amorphous SiO2 surface model (OH coverage = 4.1 nm⁻²), band of the bend of OH bonded to Hf and Si (the higher in wavenumber of 2 such; one mode per cell) at the reacting site before the step (O)2HfCl2* + H2O → (O)2HfCl(OH)* + HCl (earlier: HfCl4 binds at O-H and loses Cl as HCl, then the grafted group loses Cl as HCl to another O-H), 1.5 nm² surface cell by DFT-PBEsol (remark: not checked against measurements; one small patch, and a learned potential made the glass) -> out-of-plane IR intensity per cell 20 km/mol